{"formula": "CdAt3", "sg": "C2", "case": "neutral V_At (site 1 of 4), 32-atom cell, Cd-rich", "xc": "r²SCAN", "formation energy [eV]": 1.46}
{"formula": "wurtzite CdSe", "case": "C_Se, 1 in 18", "xc": "PBEsol", "remark": "doubtful", "substitution energy [eV]": 6.14}
{"formula": "intermetallic V3Rh5", "sg": "Amm2", "case": "neutral v_Rh (site 3 of 3), 32-atom cell", "xc": "OFR2", "density of states within about 0.4 eV of the Fermi level [states/eV per atom]": 1.057}
{"formula": "L12 Fe3Ge", "case": "Ir_Fe, 1 in 24", "xc": "PBEsol", "remark": "doubtful", "net spin moment of the cell [μB]": 48.86}
{"formula": "double perovskite Sr2CaMoO6", "case": "K_Sr, 1 in 8", "xc": "PBEsol", "net spin moment of the cell [μB]": 1, "largest spin moment on one atom [μB]": 0.121}
{"formula": "MgPd7Sb2As2", "sg": "C2/m", "xc": "r²SCAN", "lattice constant a [Å]": 5.510, "lattice constant b [Å]": 5.510, "lattice constant c [Å]": 15.30, "density [g/cm³]": 8.448, "mean distance to the nearest neighbour [Å]": 2.534, "β of the conventional cell [°]": 100.3}
{"formula": "1T-NbS2", "sg": "P-3m1", "case": "Br_S, 1 in 18", "xc": "r2SCAN+rVV10", "remark": "doubtful: it includes the strain energy of another functional's geometry", "substitution energy [eV]": -0.64}
{"formula": "Ti3CN2", "sg": "P4/nmm", "xc": "HSE06", "calculated band gap [eV]": 0.00}
{"formula": "La2Cu2O5 (lanthanum copper oxide)", "sg": "Pbam", "case": "Cd_Cu, 1 in 8", "xc": "TM", "remark": "doubtful: it includes the strain energy of another functional's geometry", "substitution energy [eV]": 0.23}
{"formula": "intermetallic Ti4Mo", "sg": "P2_1/m", "case": "(010) slab, 4.4 Å film", "xc": "HSE06", "density of states within about 0.2 eV of the Fermi level [states/eV per atom]": 0.654}
{"formula": "Zr4SnC2Sb", "sg": "P-6m2", "case": "neutral Zr vacancy (site 1 of 2), 32-atom cell, from the pure elements", "xc": "BEEF-vdW", "remark": "doubtful", "formation energy [eV]": 3.77}
{"formula": "SbTeBr", "sg": "C2/m", "case": "Bi_Te, 1 in 12", "xc": "r2SCAN+D3(BJ)", "remark": "doubtful: the moment doesn't fit the electron count, so bands are partly filled on this k-mesh", "net spin moment of the cell [μB]": 0.611, "largest spin moment on one atom [μB]": 0.106}